{"compound": "YP5", "space_group": "P21/m", "method": "HSE06 hybrid DFT", "lowest optical phonon at the zone centre (negative if imaginary) [cm⁻¹]": 106.7}
{"compound": "tetragonal CsAlF4 (cesium tetrafluoroaluminate)", "space_group": "P4/mmm, No. 123", "method": "DFT-LDA", "lowest optical phonon at the zone centre (negative if imaginary) [cm⁻¹]": 89.49}